crystal & symmetry & case & functional & remark & calculated Eg [eV] \\
\hline
orthorhombic NbVO5 & Pmn2_1, #31 & - & HSE06+D3 & - & 3.34 \\
orthorhombic MoWRu4Ni4 & Amm2, #38 & - & PBEsol & - & 0.00 \\
tetragonal Pb4CdS5 & I4, #79 & (110) slab, 12.9 Å thick layer & HSE06 & - & 2.03 \\
monoclinic CuIn2Sb2 & P2_1/c, #14 & (001) slab, 11.2 Å thick layer & r2SCAN+D4+SOC & - & 0.00 \\
tetragonal Ba2AgSbO6 & I4/m, #87 & (100) slab, 11.2 Å thick layer & LDA & - & 0.18 \\
tetragonal Ca2CuFeO3S & P4/nmm, #129 & (100) slab, 3.7 Å thick layer & PBEsol & - & 0.00 \\
orthorhombic AgAu3Al4O8 & Imm2, #44 & - & HSE06 & - & 1.79 \\
GdCuOSe & P4/nmm & (100) surface, 3.9 Å film & HISS & - & 2.16 \\
tetragonal CsAuO & I4/mmm, #139 & - & HSE06 & - & 2.48 \\
rhombohedral BeZn4S3Te2 & R3m, #160 & - & HSE12s & - & 1.43 \\
monoclinic Mg4SnSeS2Te2 & Pm, #6 & - & HSE03 & - & 0.95 \\
monoclinic MoVSeTe3 & C2/m, #12 & free-standing 2D crystal, layer count 3 & HSE06 & - & 0.00 \\
MgHgZn2Se3S & Cm & - & r2SCANh+SOC & - & 1.87 \\
ThCrS3 & Pnma & (100) surface, 14.2 Å film & PBEsol & not the ground state & 0.00 \\
hexagonal ordered Ba0.5Sr0.5O & P-6m2, #187 & (11-20) slab, 3.6 Å thick layer & HSE06 & - & 1.64 \\
Mg2Al2S3Te2 & P-3m1 & sheet, 1 layer & sX-LDA & - & 2.85 \\
orthorhombic Ti3Ni & Cmcm, #63 & (001) slab, 4.1 Å thick layer & HSE06 & - & 0.00 \\
La2GeI2 & P-3m1 & sheet, 3 layers & HSE06+D3(BJ) & - & 0.71 \\
inverse Heusler Mn2CoSb & - & (110) slab, 4.2 Å thick layer & HSE06 & - & 0.00 \\
tetragonal Co4Zn & I4/m, #87 & (101) slab, 8.9 Å thick layer & HSE06 & - & 0.00 \\
tetragonal TaMo & P4mm, #99 & - & HSE06 & - & 0.00 \\
tetragonal Fe3Co2Pd & P4/mmm, #123 & (110) slab, 7.7 Å thick layer & HSE06 & - & 0.00 \\
orthorhombic NbSiC2 & Pmn2_1, #31 & (100) slab, 6.3 Å thick layer & r2SCAN & doubtful: the gap is so narrow that the bands may be crossed or inverted & 0.13 \\
CsReCl6 & - & thin film exposing the (11-20) face, ca. 14 Å thick, in the ordered crystal's own setting & HSE06 & doubtful & 0.97 \\